According to r2SCAN+rVV10 shifted to the HSE06 gap, Fr4HfTe4 (space group I-42m) has a long-wavelength limit of the optical refractive index n∞ of 2.10, an electronic part of the relative permittivity (εel) of 4.43, a refractive index at 589 nm of 2.26, an optical birefringence (λ → ∞) of 0.015, a refractive-index anisotropy at 589 nm of 0.015 and an Abbe number of 8.0. At the r2SCAN shifted to the HSE06 gap level, CaMgSiO4 (space group Pnma) shows a long-wavelength limit of the optical refractive index n∞ of 1.69, an electronic part of the relative permittivity (εel) of 2.86, a refractive index at 589 nm of 1.71, an optical birefringence (λ → ∞) of 0.005, a refractive-index anisotropy at 589 nm of 0.004 and an Abbe number of 64. Experiment gives it a refractive index of 1.649 (monticellite (olivine type), at 589 nm) and a size of the birefringence of 0.02 (monticellite, single crystal, at 589 nm). At the r2SCAN+U shifted to the HSE06 gap level, MgZnMnF6 (space group P-31c) shows a long-wavelength limit of the optical refractive index n∞ of 1.47, an electronic part of the relative permittivity (εel) of 2.16, a refractive index at 589 nm of 1.48, an optical birefringence (λ → ∞) of 0.015, a refractive-index anisotropy at 589 nm of 0.016 and an Abbe number of 85. At the r2SCAN+rVV10 shifted to the HSE06 gap level, PdPuCl6 (space group C2/m) shows a long-wavelength limit of the optical refractive index n∞ of 2.20, an electronic part of the relative permittivity (εel) of 4.83, a refractive index at 589 nm of 3.08, an optical birefringence (λ → ∞) of 0.480, a refractive-index anisotropy at 589 nm of 2.266 and a photon energy at which the direct absorption coefficient reaches 1 μm⁻¹ of 2.00 eV. At the r2SCAN+rVV10 shifted to the HSE06 gap level, VMoTe4 (space group P-6m2) shows a long-wavelength limit of the optical refractive index n∞ of 4.02, an electronic part of the relative permittivity (εel) of 16.2, a refractive index at 589 nm of 4.38, an optical birefringence (λ → ∞) of 0.858, a refractive-index anisotropy at 589 nm of 1.171 and a photon energy at which the direct absorption coefficient reaches 1 μm⁻¹ of 0.88 eV. According to r2SCAN shifted to the HSE06 gap, PmSmY2N4 (space group P2/m) has a long-wavelength limit of the optical refractive index n∞ of 3.19, an electronic part of the relative permittivity (εel) of 10.2, a refractive index at 589 nm of 2.84, an optical birefringence (λ → ∞) of 0.018, a refractive-index anisotropy at 589 nm of 0.013 and a photon energy at which the direct absorption coefficient reaches 1 μm⁻¹ of 1.06 eV. At the r2SCAN+rVV10 shifted to the HSE06 gap level, SrPbTe2 (space group R-3m) shows a long-wavelength limit of the optical refractive index n∞ of 3.01, an electronic part of the relative permittivity (εel) of 9.04, a refractive index at 589 nm of 3.52, an optical birefringence (λ → ∞) of 0.077, a refractive-index anisotropy at 589 nm of 0.179 and a photon energy at which the direct absorption coefficient reaches 1 μm⁻¹ of 2.40 eV. At the r2SCAN+U shifted to the HSE06 gap level, NaTl2MoF6 (space group Fm-3m) shows a long-wavelength limit of the optical refractive index n∞ of 1.80, an electronic part of the relative permittivity (εel) of 3.23, a refractive index at 589 nm of 1.84, an Abbe number of 28, a photon energy at which the direct absorption coefficient reaches 1 μm⁻¹ of 4.83 eV and a computed absorption onset relative to the band gap of 1.87 eV.